Simulation summary

* Co (cobalt) (P63/mmc, #194), non-close-packed step running along [1-100] on the (0001) surface, single-layer height, without reconstruction: RPBE on rescaled PBEsol geometries (remark: not checked against measurements; not resolved from the numerical error) A in the step energy per length β(w) = β0 + A/w² (w = terrace width) 30 meV Å